Crystal, Space group, Method, Result
Rh3Pt4Cu2, "C2/m, #12", r2SCAN+rVV10, density 16.18 g/cm³; energy above competing phases 52 meV/atom; cohesive energy 5.63 eV/atom; states at Fermi level 1.27 per eV per atom
NaCaPdH6, "F-43m, #216", DFT (r2SCAN), density 3.17 g/cm³; energy above competing phases 60 meV/atom; cohesive energy 2.71 eV/atom; states at Fermi level 0.15 per eV per atom
MgZnSi, F-43m, hybrid DFT (HSE06), density 3.45 g/cm³; energy above competing phases 70 meV/atom
RbPt2S3, "R-3m, #166", DFT (r2SCAN), density 6.47 g/cm³; energy above competing phases -66 meV/atom; cohesive energy 4.32 eV/atom